Simulation summary

The (001) surface of ZrGa2Al3 (C2/c) (7.8 Å film) was studied in HSE12s, where its density of states within about 0.2 eV of the Fermi level equals 0.272 states/eV per atom.
orthorhombic ZnRh2Y2 (100) (Immm, #71) (10.2 Å slab) was studied in vdW-DF-cx (remark: doubtful), where its density of states within about 0.2 eV of the Fermi level equals 0.542 states/eV per atom.
tetragonal AuTaHf2 (110) (P4/mmm, #123) (11.8 Å slab) was studied in DFT-r2SCAN, where its density of states within about 0.2 eV of the Fermi level equals 0.822 states/eV per atom.
A (100)-cut slab of Al2Zn2Ca (≈8 Å thick, Al → Si substitution at the outermost Al sites) was studied in DFT (LDA) (remark: doubtful), where its density of states within about 0.2 eV of the Fermi level equals 0.362 states/eV per atom.
Within HSE03, Sc4ZrRh5 (P4/mmm) is found to have a density of states within about 0.2 eV of the Fermi level of 0.416 states/eV per atom.
A (11-20)-cut slab of InCe2 (≈8 Å thick, Ce → La substitution at the outermost Ce sites) was studied in DFT-PBEsol, where its density of states within about 0.2 eV of the Fermi level equals 2.640 states/eV per atom, its spin polarisation near the Fermi level equals 32.20 % and its largest spin moment on one atom equals 0.757 μB.
tetragonal Zn2WTi5 (100) (I4/mmm, #139) (4.5 Å slab) was studied in DFT-PBEsol, where its density of states within about 0.2 eV of the Fermi level equals 1.411 states/eV per atom.
Heusler SnNi2Nb (110) (10.8 Å slab) was studied in DFT-r2SCAN, where its density of states within about 0.2 eV of the Fermi level equals 0.531 states/eV per atom.